DFT results

| compound | method | Hirshfeld charge on the Ta in the product [e] | Hirshfeld charge on the Si in the product [e] |
|---|---|---|---|
| the gas-phase insertion Ta(CH3)3Cl2 + SiF2 → Ta(SiClF2)(CH3)3Cl | ωB97X-D3(BJ) | 0.59 | 0.34 |